Computed values

formula & system & method & remark & net Bader charge of the cobalt atom in the ground state [e] & Bader atomic charge q(Co) in the core-hole final state, hole charge counted [e] & local spin magnetic moment on Co in the ground state [μB] & Co local spin moment in the core-ionized state [μB] \\
\hline
bare Co(0001) & surface Co atom (bonded to 9 Co, and to Ga of the adsorbate; level with the adsorbate-free surface's top heavy atom; one of 3 alike) beside reacted GaCl3 (split into ClGa (on Co) and 2 × Cl (on Co)), coverage 1.19 per nm² & r2SCAN on r2SCAN+rVV10 geometries & other products may be lower & -0.11 & -0.19 & 1.70 & 0.40 \\